| Compound | System | Method | Remark | Result |
|---|---|---|---|---|
| reaction Ru(chd)(CO)3* → Ru(CO)3* + chd* on Ru(0001) | chd: 1,3-cyclohexadiene | optB88-vdW//rev-vdW-DF2 | the same calculation in rev-vdW-DF2 missed its lab check; only an estimate, as no saddle converged | energy barrier for the surface reaction from the adsorbed initial state 1.49 eV; E_TS − E(gas-phase reactant) -1.96 eV |
| Mo(CO)* → Mo* + CO* on the Mo(110) surface | - | RPBE//rev-vdW-DF2 | the top lies below the separated reactants or products | energy barrier for the surface reaction from the adsorbed initial state -0.05 eV |